Simulation summary

According to rev-vdW-DF2, the elementary step CH3CH2I* → C2H5* + I* on F-covered Ru(0001) with 11.8 preadsorbed F atoms per nm² (simulation cell of 1.02 nm² in the surface plane) (remark: this method missed its lab check on clean surfaces' barriers; the layer rearranges into a higher form than its reference, and a lower one may exist; the barrier may be far too high, as the path may not begin at the reactant's lowest pose; only an estimate, as no saddle converged) has a reverse activation barrier from the separately adsorbed products of 1.66 eV. According to r²SCAN, a Ta atom (bonded to 5 C at 2.14 to 2.33 Å; 2.2 Å from the defect's centre; in the electrode's outer plane) at an O vacancy (2.1 Å into the monoclinic HfO2(001) from the electrode's outer plane) in a stack of m-phase HfO2(001) contacted on both sides by TaC(001) (remark: one small model of the interface; the stack has a lower, rebuilt form; atoms move off their sites) has a Ta Bader charge (ground state) of 1.71 e. According to r²SCAN with a full core hole, an O atom (neighbours Ga at 1.92 Å (which has 4 O), Ga at 1.99 Å (4 O), In at 2.10 Å (5 O), Zn at 2.32 Å (4 O); 3.8 Å from the defect) at an O vacancy (charge +2; the missing O was bonded to 2 Ga and 1 Zn; nearest metals Zn at 1.9 Å, Ga at 2.2 Å, Zn at 2.5 Å, Zn at 2.6 Å and Ga at 2.9 Å) in amorphous mixed oxide of indium, gallium and zinc in the atomic proportions 1:1:2 (spectrum broadened by 1 eV, photon energies calibrated using the experimental ZnO peak) (remark: such values missed their lab check; a learned potential made the glass; includes a lasting rearrangement of the glass) has an E_onset (O K-edge, σ = 0.25 Mb) of 532.33 eV, an O K-edge XAS intensity-weighted average energy (IWAE, 528–548 eV) of 538.30 eV, an energy position of peak 1 of 3 in the O K-edge X-ray absorption near-edge structure of 534.3 eV, an E_peak (O K-edge XAS, 2nd of 3 peaks) of 537.9 eV and an O K-edge absorption peak energy (3rd of 3 peaks) of 543.5 eV. According to PBEsol on r²SCAN+rVV10 geometries, perovskite CaTiO3 with 6 Pb for Ca in 8 formula units (one quasi-random cell, stress-free, space group Pmm2, pseudocubic axes a ≤ b ≤ c) (remark: not checked against measurements; functionals give different forms of the perovskite cell) has a site-averaged aa component of the Ti Born effective charge tensor of 6.01 e, an average Born effective charge of Ti along the b axis of 6.03 e, a mean cc component of the Born effective charge tensor of Ti of 4.83 e, a site-averaged aa component of the O Born effective charge tensor of -3.11 e, an average Born effective charge of O along the b axis of -3.15 e and a mean cc component of the Born effective charge tensor of O of -2.68 e. At the r²SCAN level, Be-doped GaSb (F-43m, 5.5×10²⁰ cm⁻³, 3.12% of Ga sites substituted) (periodically repeated neutral impurity, at the pure host's r2SCAN+rVV10 lattice constants, SOC not included) (remark: the same calculation in HSE06 missed its lab check) shows a band-filling shift of the absorption edge for as many holes in the rigid bands of the dopant-free host of 0.487 eV, a hole optical mass from rigid-band filling of the pure host to the same carrier concentration of 0.320 m_0 and a ħω_p (unscreened, undoped host in the RBA, equal hole density) of 1.54 eV. According to HSE06, Ge on Al's site next to Ti on Al's site in wurtzite AlN [P63mc] (in its lowest form at each charge) (remark: not checked against measurements) has a relaxation volume (charge state -1, electron reservoir at the VBM) of 11.4 Å³, a defect relaxation volume in charge state -1 at EF = E_CBM of 4.4 Å³, a dE_f/dε_∥ ((001) biaxial strain, tension positive, charge state -1, EF = E_VBM) of -276 meV/%, a dE_f/dε for uniaxial stress ∥ [100] (ε > 0 in tension, q = -1, EF = E_VBM, min. over orientations) of -103 meV/% and a maximum strain derivative of the defect formation energy over orientations, uniaxial tension along [100], charge state -1, Fermi level at the VBM of -96 meV/%. According to optB88-vdW//rev-vdW-DF2, the reaction NH3* + Br* → NH2* + HBr* on Sc/Si-terminated ScSi(010) (axes c < a < b) (remark: the same calculation in rev-vdW-DF2 missed its lab check; a lower minimum lies just before the saddle) has an activation barrier from reactants adsorbed at infinite separation of 2.51 eV. At the r²SCAN level, an O atom (bonded to 2 In and 2 Zn; 2.92 Å from the defect) at an O vacancy (charge +2; the missing O was bonded to 1 In, 2 Ga and 1 Zn; nearest metals In at 2.0 Å, Ga at 2.3 Å, Zn at 2.4 Å, Ga at 2.4 Å and In at 2.7 Å) in amorphous mixed oxide of indium, gallium and zinc in the atomic proportions 1:3:2 (remark: such values missed their lab check; a learned potential made the glass; includes a lasting rearrangement of the glass) shows a ¹⁷O quadrupole coupling C_Q (eQV_zz/h) of -1.80 MHz and an EFG tensor asymmetry of 0.17. According to r²SCAN, an Sb atom inserted into amorphous La2O3 (+2 charge state, Fermi level at the middle of the gap, averaged over supercells using the most stable site in each) (remark: not checked against measurements; a learned potential made the glass; the glass settled further in some cells) has an E_sol vs. bulk Sb of 0.26 eV and an E_sol (ref. free Sb atom) of -2.28 eV. At the r²SCAN + harmonic transition-state theory level, near-interface oxygen vacancy in a-HfO2/a-SiO2 (1.4 Å into the amorphous SiO2 from interface 2, total charge +1, reaction: H in the O vacancy → the vacancy + H on a nearby anion) (remark: one path at one site in one model; an end point may not be fully relaxed; may include a change elsewhere in the stack; more than one step, with one saddle converged; only H's modes are counted; no tunnelling; not checked against measurements) shows a ratio of reverse rate constants for H and D, kr(H)/kr(D), at 125 °C of 3.8 and a ratio of reverse rate constants for H and D, kr(H)/kr(D), at 400 °C of 2.3. According to PBEsol ΔSCF on r²SCAN+rVV10 geometries, a C atom (in a molecule with no bond to the surface; bonded to 2 H and 2 C; one of 5 alike) of intact adsorbed (1,5-cyclooctadiene)(ethylcyclopentadienyl)iridium on α-cristobalite SiO2(101) with 4.9 single silanols per nm² (coverage 0.61 per nm²) (remark: its lab check passed, but had no case like this) has a C 1s binding energy (referenced to the vacuum level of the adsorbate-free surface, calibrated to one measured line) of 290.06 eV. According to r²SCAN, an Ir substitutional on Pb (Ir_{Pb}) in tetragonal PbTiO3 [P4mm] has a nearest-neighbour Ir–O distance, charge state 0 of 1.97 angstrom, an Ir off-site displacement, q = 0 of 1.45 angstrom, a nearest-neighbour Ir–O distance, charge state -1 of 2.04 angstrom and an Ir off-site displacement, q = -1 of 1.58 angstrom. At the HSE06 on r²SCAN geometries level, rutile GeO2 (P42/mnm) with Sb on 4.17% of the Ge sites (1.5×10²¹ cm⁻³) (periodic array of neutral dopants, at the undoped r2SCAN lattice, no spin-orbit coupling) (remark: not checked against measurements) shows a penetration of the Fermi level into the rigid conduction band of the undoped host filled with as many electrons of 1.302 eV and a rigid-band density of states at the Fermi level of the undoped host at the same electron concentration of 2.2e+21 per eV per cm³. At the RPBE on r²SCAN geometries level, vacancy-mediated migration of Hf in ZrB2 [P6/mmm] (substituting for Zr, as a complex with a vacant Zr site) (remark: the same calculation in r2SCAN missed its lab check; may not be converged with the cell's size) shows a diffusion activation energy at constant vacancy concentration of 5.97 eV. At the r²SCAN level, Na on Ga's site in zinc-blende GaAs [F-43m] (in its lowest form at each charge) shows a triply degenerate eigenvalue of the elastic dipole tensor (q = -2, EF = Ev, > 0 for dilatation of the crystal) of 6.4 eV. At the r²SCAN+rVV10 level, a single Sb adatom at a B step (with a triangular microfacet) of Ti(0001) (remark: not checked against measurements) shows an Ead at the lower side of the step edge (isolated-atom reference, negative = stable) of -5.292 eV. According to LC-ωPBE-D3(BJ)/SMD//B3LYP-D4, aq. HO2⁻ oxidation of Si(SiH3)(OH)2-SiH3 (Si-Si bond, Si cluster model) (1 mol L⁻¹ etchant, stepwise oxidation mechanism, no extra explicit waters) (remark: this method missed its lab check; with so few waters the barrier may be far off) has a ΔG‡ at 25 °C (maximum rise in G from the reactants or any prior minimum) of 30.4 kJ/mol and a log10 of the reaction rate per bond in 1/s from the Eyring equation at 25 °C with 1 M etchant of 7.5. At the r²SCAN+rVV10 level, a single Ta adatom on bare GaN(10-10) (remark: this method missed its lab check on barriers; the adatom is metastable, as it's lower once it enters or rearranges the surface; it may sink or react before it hops; assumes that the spin changes freely along the path) shows an Ed (hopping, easiest direction) of 1.820 eV and a hopping diffusion barrier along the second easiest direction of 4.227 eV. According to r²SCAN with a full core hole, an O atom (neighbours Ga at 1.87 Å (which has 5 O), Ga at 1.90 Å (4 O), Ga at 1.93 Å (5 O)) in amorphous Ga2O3 (defect-free, quenched sample 8, 1 eV broadening, energy scale calibrated to ZnO's measured peak) (remark: not checked against measurements; a learned potential made the glass) has a maximum cross-section σ_max of the 1st of 5 O K-edge absorption peaks of 1.28 Mb, a cross section at the 2nd of 5 maxima in the O K-edge NEXAFS of 0.61 Mb, an O K-edge XANES intensity at the top of peak 3 of 5 (as a cross section) of 0.61 Mb, a cross section at the 4th of 5 maxima in the O K-edge XANES of 0.57 Mb and a cross section at the 5th of 5 maxima in the O K-edge XANES of 0.42 Mb. At the r²SCAN on HSE06 geometries level, a C substitutional on O next to an O vacancy defect (C_{O}–v_{O}) in polar orthorhombic HfO2 [Pca21] (charge +1, spin 1/2, on the O site with 4 Hf at a mean 2.18 Å and the O site with 4 Hf at a mean 2.18 Å, about C1 symmetry, nucleus: Hf with 6 O at 2.06 to 2.34 Å and 1 C at 2.44 Å, 2.44 Å from the atom with the most spin) (remark: this charge is never the stable one; the electron may be partly the host's own) shows a site spin magnetisation (Voronoi-cell integration) of 0.038 electrons. According to harmonic transition-state theory on RPBE//rev-vdW-DF2, the reaction Si3H8* → SiH3SiHSiH3* + H* on Si-terminated NbSi2(10-12) precovered with 7.8 CH3O per nm² (1.53 nm² cell) (remark: the surface itself rearranges; the layer rearranges into a higher form than its reference, and a lower one may exist; the barrier may be too low, as DFT didn't follow the whole path) has a log10(k_rev/s⁻¹) at 300 °C, per site at unit coverages of 12.4. At the r²SCAN molecular dynamics level, a knocked-on aluminum atom in AlSb [F-43m] ([1 1 0.17] knock-on in a 144-atom cell at 0 K, 4-fold coordinated by Sb, launched 28° from the vector to a bonded neighbour, initial line of flight passing 0.5 Å from the Al atom 4.3 Å ahead) shows a max. KE of any other atom (E_PKA = 17.2 eV) of 3.1 eV. At the BEEF-vdW on rescaled rev-vdW-DF2 geometries level, a layer of atomic F on the Pd(111) surface (fluorine coverage 5.0 nm⁻²) (remark: the same calculation in rev-vdW-DF2 missed its lab check on pure metals) shows a mean E_ads per F from HF(g) with release of ½ H2(g), negative for exothermic adsorption of 0.54 eV. At the r²SCAN level, an O atom (bonded to 3 Ga; 2.58 Å from the defect) at an O vacancy with two H 3.9 and 4.1 Å away (charge 0; as two H on metals; the missing O was bonded to 3 Ga; the metals nearest to the vacant site are Ga at 2.1 Å, Ga at 2.1 Å, Ga at 2.8 Å, Ga at 2.9 Å and Ga at 2.9 Å) in amorphous ternary oxide containing indium and gallium in a mole ratio of 1 to 5 (remark: not checked against measurements; a learned potential made the glass; includes a lasting rearrangement of the glass; with the core hole its sign may differ) shows an O 1s XPS binding energy shift (initial-state approximation) referenced to the mean of all O sites in the defect-free film of 0.04 eV and an O 1s BE shift (initial state only, same atom, defective minus pristine) of -0.55 eV. At the r²SCAN+rVV10//rev-vdW-DF2 level, the elementary step Zr(CH3CH(CH2)CH3)Br3* → ZrBr3* + CH3CH(CH2)CH3* on Al-terminated D0_23 ZrAl3(110) (remark: the same calculation in rev-vdW-DF2 missed its lab check) shows an activation barrier relative to the adsorbed reactant of 0.54 eV. At the ωB97M-V/SMD//B3LYP-D4 level, the first transition state (TS1) in the aqueous reaction of F⁻ with SiH2(GeH3)-GeH3 (SiGe model cluster, Si-Ge scission) (6 further explicit waters, etchant at 1 mol/L, associative path; at this point: Si-F forms) shows a Wiberg bond index of the Si–Ge bond to the leaving group of 0.98, a central Si atomic charge (IAO) of 0.46 e, a q_IAO(leaving Ge) of 0.20 e and a WBI(Si–F, forming) of 0.18. According to G0W0@ωB97X-D3(BJ)//ωB97X-D3(BJ), gaseous Ga(O)H (name: hydridooxogallium) (remark: not checked against measurements) has a BE of occupied level 2 (levels counted from the highest, degeneracies grouped) of 11.6 eV, a BE of occupied level 3 (levels counted from the highest, degeneracies grouped) of 15.6 eV, a BE of occupied level 4 (levels counted from the highest, degeneracies grouped) of 25.5 eV, a BE of occupied level 5 (levels counted from the highest, degeneracies grouped) of 27.7 eV and a BE of occupied level 6 (levels counted from the highest, degeneracies grouped) of 28.7 eV. At the optB88-vdW//rev-vdW-DF2 level, the dissociation of adsorbed AlH2(CH2CHCH2) into adsorbed AlH2 and CH2CHCH2 on the Al-terminated Ni2Al3(10-11) surface (remark: this method puts whole depositions too far uphill) shows a ΔE of reaction with adsorbates at infinite separation of -0.44 eV. According to PBE0-D3(BJ)//ωB97X-D3(BJ), the reaction of TaH2F3 with H2 to form TaH3F2 and HF in the gas phase (remark: the same calculation in ωB97M-V missed its lab check on transition metals' reaction enthalpies) has a ΔH of reaction at 298 K of 149.9 kJ/mol. At the PBEsol on HSE06 geometries level, a Mo substitutional on Zn (Mo_{Zn}) in wurtzite ZnO (charge +2, spin 1, about C3v symmetry, nucleus: O with 3 Zn at 2.03 Å and 1 Mo at 2.08 Å, 2.08 Å from the atom with the most spin) shows an a_iso(¹⁷O) of 0.78 MHz, a uniaxial hyperfine constant b of the oxygen-17 nucleus (A∥ = a + 2b) of 2.91 MHz, a nuclear quadrupole coupling constant of ¹⁷O of -0.77 MHz and a site spin magnetisation (Voronoi-cell integration) of 0.088 electrons. At the HSE06 level, a Si substitutional on Al (Si_{Al}) in ordered Ga0.25Al0.75P [P-43m] (ordered phase of the alloy) (remark: this method missed its lab check) shows a highest thermodynamically stable charge state of 1 e and a lower end of the stable charge-state range of 0.00 e. At the LC-ωPBE-D3(BJ)/SMD//B3LYP-D4 level, the aqueous cleavage of the Si-C bond of SiF3-C6H5 (a cluster model of a low-k film, as made or after a plasma) by F⁻ (3 further explicit waters, etchant at 1 mol/L, associative path) (remark: this method missed its lab check) shows a ΔG‡ at 25 °C (maximum rise in G from the reactants or any prior minimum) of 119.4 kJ/mol and a log10 of the reaction rate per bond in 1/s from the Eyring equation at 25 °C with 1 M etchant of -8.1.